Relaxed structures from a DFT study of interstitial O at the threading edge (a-type) dislocation in AlN (P63mc)

They can include metastable forms and reference structures, such as a clean host or a free molecule. Learned potentials proposed many of the starting structures, and made any amorphous part.

The defect in the perfect supercell (Al336N336O, charge +3, net moment 1 μB), relaxed in r2SCAN:
673
Lattice="17.088 -18.8346 0 20.1949 18.8346 0 0 0 9.9566" pbc="T T T"
Al 17.098 -17.103 0.046
Al 15.54 -14.356 0.039
Al 18.694 -14.331 0.035
Al 17.131 -11.63 0
Al 1.563 -0.927 0.001
Al 32.608 -0.935 0.031
Al 35.732 -0.933 0.009
Al 34.172 1.726 0.034
Al 3.121 1.782 0.001
Al 31.043 1.777 0.004
Al 32.577 4.498 0.015
Al 17.081 15.211 0
N 17.084 -17.073 1.923
N 21.748 -14.354 1.893
N 18.658 -14.345 1.914
N 10.872 -11.666 1.888
N 20.197 -11.659 1.891
N 23.302 -11.663 1.884
N 13.96 -11.645 1.875
N 17.109 -11.642 1.879
N 9.317 -8.974 1.881
N 12.419 -8.965 1.881
N 15.533 -8.967 1.882
N 18.648 -8.961 1.882
N 21.751 -8.969 1.882
N 24.856 -8.973 1.881
N 7.763 -6.284 1.88
N 10.867 -6.279 1.879
N 13.977 -6.278 1.879
N 17.088 -6.276 1.879
N 20.199 -6.275 1.878
N 23.303 -6.28 1.879
N 26.409 -6.284 1.881
N 29.514 -6.288 1.884
N 6.209 -3.594 1.883
N 9.315 -3.59 1.879
N 12.423 -3.589 1.877
N 15.532 -3.588 1.877
N 18.641 -3.588 1.877
N 21.75 -3.588 1.878
N 24.856 -3.592 1.881
N 27.962 -3.595 1.885
N 31.066 -3.598 1.893
N 1.549 -0.911 1.898
N 4.654 -0.903 1.889
N 7.761 -0.901 1.882
N 10.869 -0.901 1.878
N 13.977 -0.9 1.876
N 17.086 -0.9 1.876
N 20.194 -0.899 1.877
N 23.302 -0.9 1.879
N 26.409 -0.903 1.884
N 29.517 -0.909 1.895
N 32.616 -0.918 1.921
N 35.72 -0.915 1.906
N 3.099 1.789 1.901
N 6.208 1.789 1.888
N 9.316 1.789 1.881
N 12.424 1.789 1.877
N 15.532 1.789 1.876
N 18.639 1.789 1.876
N 21.747 1.789 1.878
N 24.854 1.788 1.881
N 27.961 1.786 1.889
N 31.069 1.782 1.901
N 34.164 1.756 1.912
N 7.765 4.48 1.883
N 10.871 4.479 1.879
N 13.978 4.478 1.877
N 17.086 4.478 1.877
N 20.193 4.478 1.877
N 23.3 4.479 1.879
N 26.406 4.478 1.883
N 29.511 4.475 1.89
N 32.602 4.481 1.897
N 9.319 7.17 1.88
N 12.425 7.168 1.879
N 15.532 7.167 1.878
N 18.639 7.167 1.878
N 21.747 7.168 1.879
N 24.854 7.168 1.88
N 27.961 7.168 1.883
N 10.873 9.858 1.88
N 13.979 9.856 1.881
N 17.086 9.856 1.881
N 20.192 9.857 1.881
N 23.3 9.857 1.88
N 26.407 9.858 1.881
N 15.532 12.545 1.887
N 18.638 12.546 1.886
N 21.745 12.546 1.884
N 24.852 12.548 1.882
N 17.084 15.236 1.896
N 20.19 15.234 1.892
N 23.298 15.236 1.887
N 15.526 -14.35 1.981
Al 13.917 -15.288 2.446
Al 15.537 -12.468 2.411
Al 17.146 -15.283 2.454
Al 20.222 -15.255 2.499
Al 21.761 -12.555 2.479
Al 12.41 -12.547 2.485
Al 18.662 -12.543 2.494
Al 10.863 -9.859 2.473
Al 20.206 -9.855 2.475
Al 23.307 -9.866 2.472
Al 26.409 -9.873 2.47
Al 13.97 -9.832 2.472
Al 17.099 -9.829 2.474
Al 9.315 -7.174 2.47
Al 12.42 -7.159 2.468
Al 15.533 -7.155 2.469
Al 18.647 -7.156 2.469
Al 21.752 -7.171 2.47
Al 24.854 -7.18 2.47
Al 27.957 -7.189 2.471
Al 4.663 -4.498 2.473
Al 7.766 -4.489 2.47
Al 10.87 -4.48 2.468
Al 13.978 -4.475 2.467
Al 17.087 -4.474 2.467
Al 20.195 -4.477 2.467
Al 23.299 -4.486 2.469
Al 26.4 -4.495 2.472
Al 29.502 -4.506 2.476
Al 3.117 -1.815 2.48
Al 6.218 -1.803 2.474
Al 9.32 -1.796 2.47
Al 12.426 -1.792 2.467
Al 15.532 -1.79 2.466
Al 18.639 -1.791 2.466
Al 21.744 -1.794 2.467
Al 24.846 -1.801 2.471
Al 27.945 -1.809 2.477
Al 31.045 -1.824 2.488
Al 34.176 -1.827 2.493
Al 1.575 0.867 2.5
Al 4.671 0.885 2.481
Al 7.772 0.89 2.473
Al 10.875 0.893 2.468
Al 13.979 0.895 2.466
Al 17.085 0.895 2.466
Al 20.19 0.895 2.466
Al 23.293 0.892 2.469
Al 26.393 0.888 2.474
Al 29.493 0.883 2.481
Al 32.595 0.87 2.497
Al 35.729 0.862 2.509
Al 6.226 3.581 2.477
Al 9.325 3.582 2.471
Al 12.428 3.582 2.467
Al 15.532 3.582 2.466
Al 18.638 3.582 2.466
Al 21.742 3.582 2.468
Al 24.844 3.582 2.471
Al 27.943 3.581 2.476
Al 31.038 3.579 2.491
Al 7.773 6.274 2.473
Al 10.875 6.27 2.469
Al 13.98 6.268 2.468
Al 17.085 6.268 2.467
Al 20.191 6.269 2.468
Al 23.295 6.271 2.469
Al 26.399 6.274 2.472
Al 29.502 6.278 2.476
Al 12.425 8.956 2.47
Al 15.532 8.954 2.47
Al 18.639 8.954 2.47
Al 21.745 8.957 2.47
Al 24.85 8.961 2.47
Al 27.954 8.966 2.471
Al 13.975 11.64 2.473
Al 17.086 11.639 2.474
Al 20.195 11.642 2.473
Al 23.301 11.646 2.472
Al 26.406 11.652 2.47
Al 15.527 14.323 2.479
Al 18.643 14.324 2.48
Al 21.752 14.33 2.477
Al 20.202 17.012 2.487
N 15.536 -12.477 4.303
N 13.957 -15.278 4.361
N 17.085 -15.256 4.372
N 20.186 -15.251 4.399
N 12.436 -12.568 4.39
N 18.634 -12.559 4.395
N 21.745 -12.56 4.378
N 10.874 -9.873 4.373
N 20.195 -9.867 4.374
N 23.301 -9.87 4.371
N 26.406 -9.872 4.369
N 13.975 -9.849 4.371
N 17.093 -9.844 4.371
N 9.319 -7.18 4.369
N 12.423 -7.168 4.367
N 15.533 -7.166 4.369
N 18.644 -7.164 4.367
N 21.748 -7.176 4.369
N 24.853 -7.18 4.369
N 27.959 -7.183 4.37
N 4.659 -4.494 4.373
N 7.764 -4.49 4.37
N 10.87 -4.484 4.367
N 13.978 -4.481 4.366
N 17.087 -4.48 4.366
N 20.195 -4.481 4.366
N 23.301 -4.487 4.368
N 26.406 -4.491 4.372
N 29.511 -4.495 4.376
N 3.105 -1.805 4.379
N 6.21 -1.8 4.374
N 9.316 -1.797 4.369
N 12.424 -1.795 4.366
N 15.532 -1.794 4.365
N 18.64 -1.793 4.365
N 21.747 -1.795 4.367
N 24.853 -1.799 4.37
N 27.959 -1.803 4.377
N 31.062 -1.809 4.402
N 34.167 -1.806 4.409
N 1.55 0.887 4.397
N 4.655 0.89 4.381
N 7.763 0.892 4.372
N 10.87 0.893 4.368
N 13.978 0.894 4.365
N 17.085 0.895 4.365
N 20.193 0.894 4.366
N 23.3 0.892 4.368
N 26.405 0.889 4.373
N 29.509 0.885 4.382
N 32.609 0.871 4.409
N 35.723 0.883 4.408
N 6.21 3.582 4.376
N 9.317 3.582 4.37
N 12.424 3.583 4.367
N 15.532 3.583 4.365
N 18.639 3.583 4.365
N 21.747 3.582 4.367
N 24.853 3.581 4.37
N 27.959 3.578 4.375
N 31.068 3.574 4.393
N 7.764 6.272 4.372
N 10.871 6.272 4.368
N 13.978 6.272 4.367
N 17.086 6.272 4.367
N 20.194 6.272 4.367
N 23.301 6.272 4.368
N 26.409 6.271 4.371
N 29.518 6.269 4.376
N 12.424 8.961 4.369
N 15.532 8.961 4.369
N 18.64 8.961 4.369
N 21.747 8.961 4.369
N 24.855 8.961 4.369
N 27.962 8.961 4.37
N 13.977 11.65 4.372
N 17.085 11.649 4.373
N 20.192 11.651 4.373
N 23.3 11.651 4.371
N 26.407 11.652 4.37
N 15.53 14.338 4.379
N 18.636 14.34 4.381
N 21.745 14.34 4.377
N 20.189 17.029 4.387
Al 15.516 -14.305 4.45
Al 13.965 -11.622 4.944
Al 17.11 -11.617 4.949
Al 32.608 -0.931 4.889
Al 17.095 -17.06 4.97
Al 18.647 -14.348 4.977
Al 21.763 -14.349 4.967
Al 10.86 -11.655 4.966
Al 20.211 -11.65 4.97
Al 23.311 -11.659 4.963
Al 9.31 -8.967 4.96
Al 21.758 -8.963 4.96
Al 24.859 -8.973 4.959
Al 12.41 -8.947 4.954
Al 15.535 -8.942 4.955
Al 18.659 -8.943 4.956
Al 7.762 -6.282 4.959
Al 10.865 -6.269 4.957
Al 13.976 -6.264 4.956
Al 17.091 -6.263 4.956
Al 20.202 -6.266 4.957
Al 23.304 -6.279 4.958
Al 26.405 -6.288 4.96
Al 29.509 -6.3 4.961
Al 6.214 -3.596 4.961
Al 9.317 -3.587 4.958
Al 12.423 -3.582 4.956
Al 15.532 -3.58 4.955
Al 18.642 -3.581 4.955
Al 21.748 -3.585 4.957
Al 24.85 -3.593 4.959
Al 27.952 -3.603 4.963
Al 31.059 -3.625 4.964
Al 1.561 -0.923 4.969
Al 4.666 -0.909 4.966
Al 7.769 -0.902 4.961
Al 10.873 -0.898 4.957
Al 13.979 -0.896 4.955
Al 17.086 -0.895 4.955
Al 20.192 -0.896 4.955
Al 23.295 -0.899 4.958
Al 26.395 -0.905 4.961
Al 29.491 -0.909 4.965
Al 35.737 -0.926 4.977
Al 3.119 1.783 4.976
Al 6.221 1.788 4.965
Al 9.323 1.789 4.959
Al 12.427 1.79 4.956
Al 15.532 1.791 4.955
Al 18.637 1.791 4.955
Al 21.741 1.79 4.956
Al 24.843 1.789 4.96
Al 27.941 1.788 4.964
Al 31.039 1.781 4.97
Al 34.167 1.761 4.968
Al 7.774 4.48 4.962
Al 10.876 4.478 4.958
Al 13.98 4.477 4.956
Al 17.085 4.477 4.955
Al 20.19 4.478 4.956
Al 23.293 4.479 4.958
Al 26.394 4.481 4.961
Al 29.493 4.483 4.964
Al 32.608 4.479 4.97
Al 9.324 7.169 4.959
Al 12.427 7.164 4.957
Al 15.532 7.163 4.957
Al 18.638 7.163 4.957
Al 21.744 7.166 4.958
Al 24.848 7.169 4.959
Al 27.951 7.173 4.961
Al 13.978 9.848 4.959
Al 17.085 9.847 4.96
Al 10.873 9.854 4.959
Al 20.192 9.85 4.96
Al 23.298 9.854 4.959
Al 26.403 9.86 4.959
Al 15.53 12.528 4.963
Al 18.64 12.531 4.963
Al 21.748 12.538 4.963
Al 24.854 12.545 4.96
Al 17.083 15.207 4.968
Al 20.197 15.22 4.969
Al 23.305 15.228 4.965
N 15.444 -13.875 6.533
N 17.098 -17.1 6.884
N 18.632 -14.362 6.892
N 21.757 -14.348 6.867
N 10.878 -11.673 6.866
N 20.197 -11.662 6.869
N 23.304 -11.661 6.862
N 13.957 -11.612 6.86
N 17.13 -11.592 6.861
N 9.316 -8.976 6.859
N 12.405 -8.952 6.854
N 15.535 -8.959 6.861
N 21.755 -8.969 6.86
N 24.858 -8.972 6.859
N 18.668 -8.94 6.855
N 7.762 -6.284 6.858
N 10.864 -6.275 6.856
N 13.975 -6.275 6.857
N 17.09 -6.273 6.857
N 20.204 -6.269 6.856
N 23.306 -6.279 6.858
N 26.411 -6.283 6.859
N 29.516 -6.289 6.861
N 6.208 -3.594 6.861
N 9.313 -3.589 6.857
N 12.422 -3.588 6.856
N 15.532 -3.588 6.855
N 18.642 -3.586 6.855
N 21.752 -3.586 6.856
N 24.858 -3.591 6.859
N 27.966 -3.594 6.864
N 31.074 -3.601 6.866
N 1.55 -0.931 6.87
N 4.653 -0.904 6.867
N 7.761 -0.901 6.861
N 10.869 -0.9 6.857
N 13.977 -0.9 6.855
N 17.086 -0.899 6.854
N 20.195 -0.899 6.855
N 23.303 -0.899 6.857
N 26.411 -0.902 6.862
N 29.526 -0.905 6.869
O 32.604 -0.94 6.864
N 35.711 -0.924 6.88
N 34.122 1.672 6.88
N 3.101 1.787 6.88
N 6.209 1.79 6.865
N 9.316 1.789 6.859
N 12.424 1.789 6.856
N 15.532 1.789 6.854
N 18.64 1.789 6.854
N 21.747 1.79 6.856
N 24.853 1.789 6.859
N 27.958 1.786 6.865
N 31.063 1.759 6.877
N 7.768 4.481 6.861
N 10.872 4.479 6.857
N 13.979 4.478 6.855
N 17.086 4.478 6.855
N 20.193 4.478 6.855
N 23.299 4.479 6.857
N 26.404 4.478 6.86
N 29.504 4.475 6.864
N 32.621 4.451 6.884
N 9.32 7.17 6.859
N 12.426 7.167 6.857
N 15.532 7.166 6.856
N 18.639 7.167 6.856
N 21.746 7.168 6.857
N 24.854 7.168 6.858
N 27.962 7.167 6.861
N 10.874 9.858 6.858
N 13.979 9.855 6.859
N 17.085 9.854 6.859
N 20.192 9.856 6.859
N 23.299 9.857 6.859
N 26.406 9.858 6.859
N 15.531 12.542 6.863
N 18.635 12.544 6.863
N 21.744 12.544 6.862
N 24.852 12.546 6.86
N 17.071 15.234 6.87
N 20.186 15.229 6.87
N 23.298 15.231 6.864
N 15.533 -14.885 7.178
Al 26.41 -9.873 7.448
Al 9.314 -7.174 7.448
Al 21.754 -7.169 7.448
Al 24.855 -7.179 7.448
Al 27.957 -7.19 7.45
Al 12.414 -7.148 7.448
Al 15.534 -7.144 7.449
Al 18.656 -7.143 7.449
Al 7.766 -4.489 7.448
Al 10.868 -4.477 7.447
Al 13.977 -4.472 7.446
Al 17.088 -4.471 7.445
Al 20.198 -4.473 7.446
Al 23.3 -4.485 7.447
Al 9.32 -1.795 7.448
Al 12.425 -1.791 7.445
Al 15.532 -1.789 7.444
Al 18.639 -1.79 7.444
Al 21.745 -1.793 7.446
Al 24.846 -1.8 7.449
Al 10.875 0.894 7.447
Al 13.979 0.895 7.445
Al 17.085 0.896 7.444
Al 20.19 0.895 7.445
Al 23.292 0.893 7.447
Al 9.326 3.582 7.449
Al 12.428 3.582 7.446
Al 15.532 3.582 7.445
Al 18.637 3.582 7.445
Al 21.741 3.582 7.446
Al 24.842 3.582 7.449
Al 10.876 6.27 7.447
Al 13.98 6.268 7.446
Al 17.085 6.268 7.446
Al 20.191 6.269 7.446
Al 23.295 6.271 7.447
Al 26.398 6.274 7.45
Al 12.425 8.955 7.448
Al 15.532 8.953 7.448
Al 18.639 8.954 7.448
Al 21.745 8.957 7.448
Al 24.85 8.961 7.448
Al 27.953 8.966 7.45
Al 23.301 11.645 7.45
Al 26.406 11.652 7.449
Al 20.248 -15.253 7.463
Al 12.414 -12.555 7.463
Al 21.765 -12.552 7.458
Al 18.663 -12.542 7.469
Al 15.555 -12.179 7.55
Al 10.86 -9.861 7.451
Al 20.212 -9.854 7.452
Al 23.31 -9.865 7.45
Al 13.951 -9.781 7.452
Al 17.127 -9.777 7.451
Al 4.664 -4.501 7.452
Al 26.401 -4.495 7.45
Al 29.499 -4.514 7.456
Al 30.987 -1.866 7.482
Al 34.223 -1.865 7.486
Al 3.123 -1.825 7.459
Al 6.219 -1.804 7.452
Al 27.939 -1.81 7.456
Al 1.601 0.827 7.469
Al 32.559 0.848 7.483
Al 35.731 0.843 7.485
Al 4.677 0.883 7.461
Al 7.773 0.891 7.451
Al 26.39 0.89 7.453
Al 29.477 0.882 7.469
Al 6.231 3.582 7.455
Al 27.936 3.581 7.455
Al 31.011 3.574 7.46
Al 7.775 6.274 7.451
Al 29.501 6.278 7.455
Al 13.975 11.637 7.452
Al 17.085 11.635 7.453
Al 20.194 11.64 7.452
Al 15.526 14.311 7.465
Al 18.644 14.317 7.46
Al 21.752 14.326 7.455
Al 20.205 17.002 7.467
Al 17.353 -15.439 7.636
Al 33.912 3.358 7.589
N 10.875 -9.872 9.35
N 13.981 -9.863 9.344
N 17.089 -9.858 9.346
N 23.3 -9.87 9.35
N 26.406 -9.872 9.348
N 9.319 -7.181 9.347
N 12.425 -7.173 9.346
N 15.533 -7.171 9.347
N 18.642 -7.169 9.347
N 21.748 -7.176 9.347
N 24.854 -7.18 9.348
N 27.96 -7.182 9.349
N 7.764 -4.49 9.348
N 10.87 -4.486 9.346
N 13.978 -4.483 9.345
N 17.086 -4.482 9.344
N 20.195 -4.482 9.345
N 23.301 -4.487 9.346
N 26.408 -4.49 9.349
N 9.317 -1.797 9.347
N 12.424 -1.795 9.345
N 15.532 -1.794 9.343
N 18.64 -1.794 9.344
N 21.748 -1.795 9.345
N 24.855 -1.799 9.348
N 31.074 -1.802 9.349
N 10.87 0.893 9.346
N 13.978 0.894 9.344
N 17.086 0.894 9.343
N 20.193 0.894 9.344
N 23.3 0.892 9.346
N 9.318 3.582 9.348
N 12.425 3.582 9.345
N 15.532 3.583 9.344
N 18.639 3.583 9.344
N 21.747 3.582 9.345
N 24.853 3.581 9.348
N 7.765 6.272 9.35
N 10.871 6.272 9.347
N 13.978 6.272 9.345
N 17.086 6.272 9.345
N 20.194 6.272 9.345
N 23.301 6.272 9.347
N 26.409 6.27 9.349
N 12.425 8.961 9.347
N 15.532 8.961 9.347
N 18.639 8.961 9.347
N 21.747 8.962 9.347
N 24.855 8.961 9.348
N 27.962 8.96 9.349
N 23.3 11.651 9.349
N 26.408 11.651 9.348
N 13.969 -15.279 9.421
N 20.195 -15.254 9.361
N 12.427 -12.568 9.355
N 15.538 -12.563 9.366
N 18.646 -12.561 9.362
N 21.748 -12.562 9.357
N 20.194 -9.866 9.351
N 4.659 -4.494 9.351
N 29.514 -4.492 9.353
N 3.104 -1.806 9.357
N 6.21 -1.801 9.352
N 27.963 -1.802 9.353
N 34.156 -1.801 9.355
N 1.551 0.882 9.365
N 4.656 0.889 9.359
N 7.763 0.891 9.351
N 26.406 0.889 9.351
N 29.51 0.884 9.363
N 32.612 0.857 9.357
N 35.727 0.878 9.377
N 6.212 3.581 9.354
N 27.96 3.577 9.353
N 31.068 3.567 9.356
N 29.517 6.266 9.354
N 13.977 11.65 9.351
N 17.085 11.65 9.352
N 20.192 11.652 9.351
N 15.529 14.338 9.36
N 18.634 14.343 9.357
N 21.745 14.34 9.354
N 20.188 17.028 9.364
N 17.11 -15.272 9.462
Al 10.855 -11.653 9.945
Al 23.313 -11.659 9.942
Al 20.217 -11.647 9.949
Al 9.311 -8.967 9.939
Al 12.413 -8.952 9.941
Al 21.758 -8.963 9.94
Al 24.859 -8.973 9.938
Al 15.535 -8.947 9.942
Al 18.657 -8.948 9.943
Al 7.763 -6.282 9.937
Al 10.866 -6.271 9.937
Al 13.977 -6.266 9.937
Al 17.09 -6.264 9.937
Al 20.201 -6.268 9.937
Al 23.304 -6.279 9.937
Al 26.406 -6.287 9.938
Al 29.51 -6.298 9.942
Al 6.214 -3.596 9.94
Al 9.317 -3.588 9.937
Al 12.424 -3.583 9.935
Al 15.532 -3.581 9.934
Al 18.641 -3.582 9.934
Al 21.748 -3.585 9.935
Al 24.85 -3.593 9.938
Al 27.952 -3.602 9.944
Al 4.667 -0.91 9.947
Al 7.769 -0.903 9.94
Al 10.873 -0.899 9.936
Al 13.979 -0.896 9.934
Al 17.086 -0.896 9.933
Al 20.192 -0.897 9.934
Al 23.296 -0.9 9.936
Al 26.397 -0.905 9.942
Al 6.222 1.787 9.945
Al 9.323 1.789 9.938
Al 12.427 1.79 9.935
Al 15.532 1.79 9.933
Al 18.637 1.79 9.933
Al 21.742 1.79 9.935
Al 24.843 1.789 9.939
Al 27.941 1.787 9.948
Al 7.776 4.48 9.941
Al 10.876 4.478 9.936
Al 13.98 4.477 9.934
Al 17.085 4.477 9.934
Al 20.19 4.478 9.934
Al 23.293 4.479 9.936
Al 26.394 4.481 9.941
Al 29.492 4.48 9.949
Al 9.325 7.169 9.938
Al 12.427 7.165 9.936
Al 15.532 7.163 9.936
Al 18.638 7.163 9.935
Al 21.743 7.166 9.936
Al 24.847 7.169 9.937
Al 27.95 7.173 9.941
Al 13.978 9.848 9.938
Al 17.085 9.847 9.939
Al 10.873 9.854 9.938
Al 20.192 9.851 9.938
Al 23.298 9.855 9.938
Al 26.403 9.86 9.938
Al 15.53 12.528 9.946
Al 18.639 12.533 9.944
Al 21.748 12.538 9.942
Al 24.854 12.544 9.939
Al 23.305 15.227 9.945
Al 21.769 -14.351 9.951
Al 13.946 -11.635 9.951
Al 31.061 -3.62 9.954
Al 29.496 -0.91 9.955
Al 20.197 15.219 9.951
